First-principles data

Crystal	Space group	Theory	Remark	Formation enthalpy [eV per atom]	expt.
Rh2LiSi2	P4/mbm, #127	TM	-	-0.79	-
TiAuAl	Immm, #71	hybrid DFT (HSE06)	doubtful: it includes the strain energy of another functional's geometry	-0.48	-
Tl3TaSe4	I-43m, #217	DFT (PBEsol)	-	-0.51	-
Ti3Zn2Cd	Cmmm, #65	MACE-MPA-0 (machine-learned potential)	-	-0.09	-
Rb4HCl3	Cmmm, #65	DFT-LDA	-	-1.79	-
WV2Ru5	Fmm2	PET-OMAD-S (machine-learned potential)	-	-0.11	-
wurtzite GaP	P63mc, #186	hybrid DFT (HSE06)	doubtful: it includes the strain energy of another functional's geometry	-0.50	GaP (F-43m): formation enthalpy = -103.8 kJ/mol (from red phosphorus)
spinel ZnIn2O4	-	DFT (r2SCAN)	-	-1.75	-
PdAl2	Fm-3m, #225	DFT (r2SCAN)	-	-0.64	-
Pb3Ge2Sn	P3m1, #156	PET-OMat-S (machine-learned potential)	-	0.23	-
LiSrCuF6	P312, #149	hybrid DFT (HSE06)	-	-2.76	-
YScCu2O2Te2	P4mm, #99	hybrid DFT (HSE06)	-	-1.93	-
Pt9Al2Ga	P-3m1, #164	SCAN+rVV10	-	-0.75	-
BeCd3Te4	R3m, #160	DFT (PBEsol)	-	-0.31	-
Na2PdClBr3	Amm2	vdW-DF3-opt1	-	-1.28	-
Sr3ZnMg3Si2	P-62m, #189	DFT (PBEsol)	-	-0.30	-
ScGa4AlP6	P3m1, #156	r²SCAN+rVV10+SOC	-	-0.63	-
Mg8Cu2AlZn	P422	DFT (r2SCAN)	-	-0.06	-
ordered In0.75Ga0.125Al0.125As	R3m, #160	DFT (r2SCAN)	-	-0.41	-
ScGaSe2O6F2	Pm, #6	SevenNet-0 (machine-learned potential)	-	-1.86	-
MgIn2SnS4	I-42m, #121	r²SCAN+rVV10	-	-0.73	-
MgNa2SnS4	I-4	vdW-DF3-opt2	doubtful: it relaxed to a cell whose proportions differ from the given one's by over 8%	-1.09	-
Cs2NaAsCl6	Fm-3m	DFT (r2SCAN)	-	-1.71	-
ordered Zr0.5Ti0.5Se1.5S1.5	Pm, #6	HSE06+D3(BJ)	-	-1.25	-